DFT results

Calculations on ordered In-for-Cu substitution (1 per 16 Cu sites) in Cu in Fm-3m (neutral Cu15In cell of symmetry Im-3m, in tension along [110], other stresses relaxed) with DFT (r2SCAN) yield a volume change (at 1% tensile strain) of 0.3 %, a volume change (at 2.5% tensile strain) of 0.6 %, a volume change (at 5% tensile strain) of 1.1 %, a volume change (at 6.2% tensile strain) of 1.2 %, a volume change (at 7.5% tensile strain) of 1.2 % and a volume change (at 10% tensile strain) of 1.0 %.
With DFT (r2SCAN), we obtain for ordered B-for-Al substitution (1 per 4 Al sites) in AlN in P6_3mc (wurtzite structure, neutral Al3BN4 cell of symmetry Cm, B fills whole (0001) planes, in shear on (10-10) along [-12-10], other stresses relaxed) (remark: the cell distorts with no load, and only one orientation of that was followed; B has broken a bond, so the cell is no longer wurtzite) a volume change (at 1.4% shear strain) of 0.0 %, a volume change (at 3.5% shear strain) of 0.0 %, a volume change (at 7% shear strain) of -0.1 %, a volume change (at 10.5% shear strain) of -0.3 %, a volume change (at 14% shear strain) of -0.5 % and a volume change (at 17.5% shear strain) of -1.0 %.
With DFT (r2SCAN), we obtain for ordered Ni-for-Ru substitution (1 per 16 Ru sites) in Ru in P6_3/mmc (neutral Ru15Ni cell of symmetry P-6m2, in tension along [0001], other stresses relaxed) (remark: run without spin, though a magnetic state lies lower at the highest stress) a volume change (at 1% tensile strain) of 0.5 %, a volume change (at 2.5% tensile strain) of 1.4 %, a volume change (at 5% tensile strain) of 2.9 %, a volume change (at 7.5% tensile strain) of 4.5 %, a volume change (at 8.8% tensile strain) of 5.2 % and a volume change (at 10% tensile strain) of 5.9 %.
Calculations on AlCo in Pm-3m (in compression along [111], other stresses relaxed) with DFT (r2SCAN) yield a volume change (at 12% compressive strain) of -8.1 %, a volume change (at 14% compressive strain) of -9.5 % and a volume change (at 16% compressive strain) of -10.9 %.
Calculations on TaSi2 in P6_222 (C40 structure, in tension along [10-10], other stresses relaxed) with DFT (r2SCAN) yield a volume change (at 15% tensile strain) of 9.8 % and a volume change (at 17.5% tensile strain) of 11.4 %.
With DFT (r2SCAN), we obtain for Al3Ta in I4/mmm (D022 structure, in biaxial tension in (100), equal strains in the plane, free along its normal) a volume change (at 0.8% biaxial strain) of 1.1 %, a volume change (at 2% biaxial strain) of 2.8 %, a volume change (at 4% biaxial strain) of 5.5 %, a volume change (at 6% biaxial strain) of 8.1 % and a volume change (at 8% biaxial strain) of 10.3 %.